Calculated properties

| formula | space group | system | method | remark | γ$_{surf}$ [J/m²] |
|---|---|---|---|---|---|
| cesium niobium rhodium arsenide CsNbRh$_5$As$_2$ | P4/mmm, #123 | (001) facet, another termination | PBE | - | 0.5 |
| Rh(HF$_2$)$_3$ | R-3, #148 | (10-11) facet, another termination | r2SCAN+rVV10 | may be polar | 0.8 |
| intermetallic CsPt$_2$ | Fd-3m, #227 | (100) facet | PBE | - | 0.2 |
| intermetallic Li$_2$PdGa | F-43m, #216 | (331) facet | r2SCAN+rVV10 | - | 1.1 |
| zinc scandium gallium oxide ZnSc$_2$Ga$_2$O$_7$ | R3m, #160 | (11-20) facet | r2SCAN | - | 1.3 |
| intermetallic CsBaPt$_4$ | F-43m, #216 | (111) facet | r2SCAN+rVV10 | - | 1.0 |
| C15 Laves phase BaPt$_2$ | - | (111) facet | r2SCAN | - | 0.9 |
| lanthanum iridium silicide LaIrSi | P2$_1$3, #198 | (100) facet | r2SCAN | - | 1.6 |